- rhombohedral Y3ScO6 (R-3): r2SCANh ΔH_f -3.90 eV per atom
- hexagonal Zr5As3 (P63/mcm): DFT (r2SCAN) ΔH_f -1.07 eV per atom
- tetragonal GaZr5O8 (P-4m2): DFT (PBE) ΔH_f -2.90 eV per atom
- TlCuAu2S2 (P-31m): hybrid DFT (HSE06) ΔH_f -0.26 eV per atom
- tetragonal LuCoGa5 (P4/mmm): DFT (r2SCAN) ΔH_f -0.43 eV per atom
- tetragonal La2TcFeSi2 (P-4m2): r2SCAN+rVV10 ΔH_f -0.54 eV per atom
- monoclinic La2MnGaO6 (P21/c): DFT (PBE) ΔH_f -2.61 eV per atom
- trigonal BiCuP2Se6 (P-31c): r2SCAN+D4 ΔH_f -0.21 eV per atom
- cubic Ag2Se (Fd-3m): DFT (PBE) ΔH_f 0.03 eV per atom; vs experimental value: Ag2Se (P212121): formation enthalpy -9 kcal/mol (298 K)
- Cs2V4O9 (I-42d): r2SCAN+U ΔH_f -2.48 eV per atom
- Zr5B6H4 (R-3m): DFT (PBE) ΔH_f -0.83 eV per atom
- ilmenite-type MnSnO3: r2SCAN+U+rVV10 ΔH_f -1.99 eV per atom
- tetragonal BeHF (P-4): r2SCAN+rVV10 ΔH_f -1.78 eV per atom
- monoclinic Tl2AgTaS4 (Cm): r2SCAN+rVV10 ΔH_f -0.71 eV per atom
- trigonal Ca2LaPTe2 (P-3m1): r2SCAN+rVV10 ΔH_f -1.84 eV per atom
- TiSb2 (I4/mcm): DFT (PBE) ΔH_f -0.39 eV per atom